Relaxed structures from a DFT study of the gas-phase protolysis Ni(tmeda)Cl2 + (CH3)2NNH2 → Ni(CH3N(CH3)NH)(tmeda)Cl + HCl; tmeda: tetramethylethylenediamine

They can include metastable forms and fragments. Learned potentials proposed many of the starting structures.

A free molecule (8 C, 1 Cl, 23 H, 4 N and 1 Ni atoms, triplet), relaxed in ωB97X-D3(BJ):
37
pbc="F F F"
Ni 0.453 -0.237 -0.435
C 1.31 2.391 0.837
H 2.321 1.97 0.799
H 1.11 2.87 -0.132
H 1.231 3.146 1.642
N 0.343 1.304 1.041
C -1.023 1.841 1.016
H -1.762 1.031 1.042
H -1.168 2.389 0.076
H -1.202 2.53 1.864
C 0.637 0.583 2.29
H 0.406 1.211 3.173
H 1.716 0.377 2.293
C -0.137 -0.727 2.368
H 0.085 -1.238 3.323
H -1.218 -0.525 2.359
N 0.177 -1.596 1.22
C 1.399 -2.375 1.464
H 1.246 -3.088 2.296
H 1.669 -2.92 0.55
H 2.235 -1.704 1.689
C -0.939 -2.497 0.913
H -0.673 -3.107 0.039
H -1.829 -1.908 0.654
H -1.167 -3.166 1.765
C 0.332 -0.014 -3.645
H -0.268 -0.653 -4.328
H 1.207 -0.579 -3.295
H 0.68 0.868 -4.205
N -0.449 0.408 -2.49
C -1.573 1.252 -2.859
H -1.218 2.153 -3.384
H -2.286 0.717 -3.522
H -2.114 1.552 -1.95
N -0.841 -0.682 -1.667
H -1.411 -1.36 -2.169
Cl 2.719 -0.22 -0.634

A free molecule (8 C, 1 Cl, 23 H, 4 N and 1 Ni atoms, singlet), relaxed in ωB97X-D3(BJ):
37
pbc="F F F"
Ni 0.235 0.682 -0.784
C -0.648 -2.613 0.949
H -1.68 -2.258 0.804
H -0.373 -3.216 0.07
H -0.62 -3.282 1.836
N 0.255 -1.48 1.069
C 1.647 -1.906 1.068
H 2.313 -1.034 1.098
H 1.868 -2.438 0.13
H 1.877 -2.581 1.921
C -0.068 -0.671 2.237
H 0.381 -1.097 3.16
H -1.157 -0.702 2.39
C 0.39 0.778 2.128
H 0.181 1.285 3.091
H 1.472 0.827 1.946
N -0.255 1.543 1.035
C -1.718 1.574 1.184
H -2.008 1.938 2.189
H -2.138 2.251 0.428
H -2.142 0.579 1.01
C 0.27 2.921 1.061
H -0.172 3.496 0.236
H 1.357 2.891 0.919
H 0.023 3.415 2.02
C 0.177 -1.451 -2.668
H -0.413 -1.855 -3.508
H -0.067 -1.998 -1.751
H 1.252 -1.54 -2.877
N -0.145 -0.038 -2.45
C 0.091 0.79 -3.635
H 1.156 0.73 -3.898
H -0.528 0.442 -4.48
H -0.147 1.835 -3.399
N -1.319 0.164 -1.706
H -1.773 0.99 -2.1
Cl 2.428 1.029 -0.72

The reactants' complex (8 C, 2 Cl, 24 H, 4 N and 1 Ni atoms, triplet), relaxed in ωB97X-D3(BJ):
39
pbc="F F F"
Ni 0.252 0.472 -0.29
C 2.783 -1.36 -0.917
H 2.814 -1.493 0.168
H 3.21 -2.25 -1.417
H 3.396 -0.48 -1.146
N 1.408 -1.129 -1.391
C 1.47 -0.922 -2.847
H 0.461 -0.788 -3.25
H 1.966 -1.78 -3.339
H 2.048 -0.011 -3.056
C 0.553 -2.285 -1.078
H 1.047 -3.232 -1.37
H -0.366 -2.189 -1.672
C 0.218 -2.312 0.404
H 1.141 -2.303 0.998
H -0.328 -3.238 0.66
N -0.579 -1.129 0.794
C -0.456 -0.895 2.245
H -1.043 -0.011 2.523
H 0.593 -0.689 2.489
H -0.812 -1.775 2.811
C -1.995 -1.349 0.451
H -2.572 -0.447 0.678
H -2.101 -1.54 -0.622
H -2.4 -2.198 1.032
Cl -1.193 0.661 -2.058
Cl 2.138 1.063 0.889
C -2.235 2.286 0.595
H -2.638 1.518 1.266
H -2.56 2.098 -0.434
H -2.611 3.269 0.938
N -0.77 2.253 0.66
C -0.217 3.36 -0.143
H -0.598 4.331 0.228
H 0.878 3.342 -0.066
H -0.516 3.225 -1.191
N -0.417 2.387 2.043
H 0.578 2.174 2.099
H -0.548 3.362 2.315
